First-principles data

[LDA] a parallel bilayer of MoSe2 midway between AbA BcB and AbA CaC stacking, at +1% biaxial strain, sites lettered from the bottom, anions in capitals (remark: not checked against measurements): energy relative to AbA BcB stacking = 21.60 meV per unit cell, interlayer spacing between the facing atomic planes = 3.164 Å
[HSE06-D3(BJ) on r2SCAN+rVV10 geometries] a bilayer of MoSSe (Se-Mo-S from the bottom) on MoSe2 midway between AbA BcB and AbA CaC stacking, sites lettered from the bottom, anions in capitals, strained to a common lattice (remark: not checked against measurements; sensitive to the layer spacing, which this method didn't relax): energy relative to AbA BcB stacking = 26.76 meV per unit cell
[LDA] Rh^h-stacked bilayer MoS2 (AbA AbA), site letters run upward through the stack, cations lowercase and anions uppercase (remark: not checked against measurements): energy relative to AbA BcB stacking = 69.71 meV per unit cell, interlayer spacing between the facing atomic planes = 3.658 Å
[optB86b-vdW] parallel bilayer of H-MoTe2 midway between AbA BcB and AbA CaC stacking, +4% equibiaxial strain, bottom-up stacking notation, uppercase anions (remark: not checked against measurements; sensitive to the choice of valence shells): energy relative to AbA BcB stacking = 27.43 meV per unit cell, interlayer spacing between the facing atomic planes = 3.498 Å
[RPA@PBEsol on r2SCAN+rVV10 geometries] two-layer WSe2/MoSSe heterostack (bottom to top: WSe2, then Se-Mo-S, on sites AbA CaC), sites labeled bottom to top, uppercase for anions and lowercase for cations, strained to the same lattice parameter (remark: not checked against measurements; sensitive to the layer spacing, which this method didn't relax): energy relative to AbA BcB stacking = 1.48 meV per unit cell